With r2SCAN+rVV10, we obtain for a shorted capacitor of wurtzite GaN (0001) between V(110) electrodes (8 cation planes thick, bcc V strained to fit the film, single domain) (remark: not checked against measurements) an avg. out-of-plane polar cation–anion offset (bulk) of 0.64 Å.
With r2SCAN+rVV10, we obtain for a BaTiO3(001) slab in the tetragonal P4mm phase between two O-terminated RuO2(110) contacts held at equal potential (11 cation planes thick, ending in TiO2, rutile RuO2 strained to fit the film, abrupt single-domain model, polarity named as it started) (remark: not checked against measurements) an avg. out-of-plane polar cation–anion offset (bulk) of 0.14 Å.